We ran RPBE//rev-vdW-DF2 on splitting of SiH2OC(CH3)(CHC(CH3)(O))* on Ni(111) into co-product adsorbates acetylacetonate (acac*) and SiH2* (acac: acetylacetonate) (remark: the saddle has no imaginary mode on a rigid slab) and found that its activation barrier from the adsorbed reactant is 0.63 eV.
When the reaction HCOOH* → CHOH* + O* on Mo(110) precovered with 5.3 Cl per nm² (1.12 nm² cell) is calculated with optB88-vdW//rev-vdW-DF2 (remark: the same calculation in rev-vdW-DF2 missed its lab check on clean surfaces' barriers; the layer rearranges into a higher form than its reference, and a lower one may exist; the barrier may be too high, as the path starts above the reactants' lowest state), the activation barrier from the adsorbed reactant is 0.32 eV.